{"formula": "Au2Ag7Ga2", "sg": "C2/m", "case": "(110) surface, 9.3 Å film", "xc": "OFR2", "E_vac − E_F [eV]": 4.42}
{"formula": "SbSe", "sg": "C2/m", "case": "sheet, 2 layers", "xc": "rev-vdW-DF2", "remark": "doubtful", "E_vac − E_F [eV]": 5.06}